Simulation summary

r2SCAN-D4//ωB97X-D3(BJ) run on the gas-phase dissociative electron attachment e⁻ + InMe2Cl → InMeCl⁻ + CH3 (remark: not checked against measurements) finished: thermochemical reaction threshold ΔE(0 K) = 0.39 eV
B2GP-PLYP-D3(BJ)//ωB97X-D3(BJ) run on gas-phase electron-impact dissociative ionization MoCl5(NH2) + e⁻ → Cl⁺ + MoCl4(NH2) + 2e⁻ (remark: not checked against measurements) finished: thermochemical reaction threshold ΔE(0 K) = 14.34 eV
PBE0-D3(BJ)//ωB97X-D3(BJ) run on gas-phase dissociative ionization e⁻ + In(OiPr) → In⁺ + OiPr + 2 e⁻ (remark: not checked against measurements) finished: thermochemical reaction threshold ΔE(0 K) = 9.15 eV
r2SCAN-D4//ωB97X-D3(BJ) run on the gas-phase dissociative ionization e⁻ + Ta(SH)3 → Ta(SH)2 + SH⁺ + 2 e⁻ (remark: not checked against measurements; a ground state's spin is unsure; the neutral has a lower form) finished: thermochemical reaction threshold ΔE(0 K) = 14.25 eV
CCSD(T)//ωB97X-D3(BJ) run on the gas-phase dissociative ionization e⁻ + TiClBr → TiCl⁺ + Br + 2 e⁻ (remark: not checked against measurements) finished: thermochemical reaction threshold ΔE(0 K) = 11.50 eV
PBE0-D3(BJ)//ωB97X-D3(BJ) run on gas-phase dissociative electron attachment e⁻ + Nb(OMe) → Nb⁻ + OCH3 (remark: not checked against measurements; an atom's spin-orbit lowering may be too small) finished: thermochemical reaction threshold ΔE(0 K) = 3.54 eV
ωB97M-V//ωB97X-D3(BJ) run on the gas-phase dissociative electron attachment e⁻ + MoCl3Br → MoCl3 + Br⁻ (remark: not checked against measurements) finished: thermochemical reaction threshold ΔE(0 K) = -0.62 eV
B2GP-PLYP-D3(BJ)//ωB97X-D3(BJ) run on Zn(OCH2CF3)⁻ formation by electron attachment to gas-phase ZnCl(OCH2CF3) with loss of a neutral chlorine atom (remark: not checked against measurements) finished: thermochemical reaction threshold ΔE(0 K) = 2.34 eV
PBE0-D3(BJ)//ωB97X-D3(BJ) run on gas-phase ion-pair formation e⁻ + Co(MeCp)(CO)2 → Co(MeCp)(CO)⁻ + CO⁺ + e⁻ (remark: not checked against measurements; the double hybrid and the other functionals disagree) finished: thermochemical reaction threshold ΔE(0 K) = 14.60 eV
CCSD(T)//ωB97X-D3(BJ) run on gas-phase electron-impact dissociative ionization ZrCl(OH) + e⁻ → Cl⁺ + Zr(OH) + 2e⁻ (remark: not checked against measurements; a ground state's spin is unsure) finished: thermochemical reaction threshold ΔE(0 K) = 17.93 eV
r2SCAN-D4//ωB97X-D3(BJ) run on gas-phase electron-impact dissociative ionization BiF2 + e⁻ → F⁺ + BiF + 2e⁻ (remark: not checked against measurements) finished: thermochemical reaction threshold ΔE(0 K) = 21.37 eV
ωB97M-V//ωB97X-D3(BJ) run on gas-phase dissociative ionization e⁻ + BMe(NMe2) → BMe + NMe2⁺ + 2 e⁻ (remark: not checked against measurements; a ground state's spin is unsure; the ion is taken intact, though it has a lower isomer) finished: thermochemical reaction threshold ΔE(0 K) = 12.83 eV
ωB97M-V//ωB97X-D3(BJ) run on gas-phase dissociative ionization e⁻ + Pd(hfac)2 → Pd(hfac)⁺ + hfac + 2 e⁻, hfac: hexafluoroacetylacetonato (remark: not checked against measurements) finished: thermochemical reaction threshold ΔE(0 K) = 12.22 eV
r2SCAN-D4//ωB97X-D3(BJ) run on SiCl3⁻ formation from Hf(SiCl3)Cl3 by gas-phase DEA with loss of neutral HfCl3 (remark: not checked against measurements) finished: thermochemical reaction threshold ΔE(0 K) = -0.10 eV
B2GP-PLYP-D3(BJ)//ωB97X-D3(BJ) run on the gas-phase dissociative ionization e⁻ + Si(O)MeF → Si(O)Me⁺ + F + 2 e⁻ (remark: not checked against measurements) finished: thermochemical reaction threshold ΔE(0 K) = 14.47 eV
B2GP-PLYP-D3(BJ)//ωB97X-D3(BJ) run on gas-phase DEA reaction HfF4 + e⁻ → HfF3 + F⁻ (remark: not checked against measurements) finished: thermochemical reaction threshold ΔE(0 K) = 3.56 eV